DFT results

compound & space group & functional & refractive index at long wavelengths & electronic permittivity & refractive index at 589 nm & birefringence at long wavelengths & birefringence at 589 nm & Abbe number \\
\hline
Ba$_2$PaAmO$_6$ & R$\bar{3}$m & r²SCAN shifted to the HSE06 gap & 1.96 & 3.84 & 2.00 & 0.003 & 0.001 & 32 \\
RbCrMo$_2$O$_8$ & P$\bar{3}$m1 & r²SCAN+U shifted to the HSE06 gap & 1.90 & 3.59 & 1.94 & 0.001 & 0.009 & 25 \\
KBiMo$_2$O$_8$ & P$\bar{3}$m1 & r²SCAN shifted to the HSE06 gap with spin–orbit coupling & 1.94 & 3.77 & 2.01 & 0.014 & 0.001 & 19 \\
Ga2(SeO3)3 & P63/m & r²SCAN shifted to the HSE06 gap & 1.70 & 2.88 & 1.72 & 0.090 & 0.096 & 39 \\